| formula | case | method | remark | s-projected atomic spin population (PAW sphere) [electrons] |
|---|---|---|---|---|
| InGaZnO₄ in the amorphous phase | H atom (neighbours Zn at 1.53 Å (which has 2 O); nearest O at 2.53 and 2.85 Å) at an O vacancy holding one H (charge 0; as H on metal; the missing O was bonded to 1 Ga and 2 Zn; nearest metals Zn at 1.8 Å, Ga at 1.9 Å, Zn at 2.0 Å, Zn at 2.7 Å and Zn at 3.3 Å) | LAK on r2SCAN geometries | a learned potential made the glass; it may ionize in a larger cell; this form is never the stable one in HSE06 | 0.038 |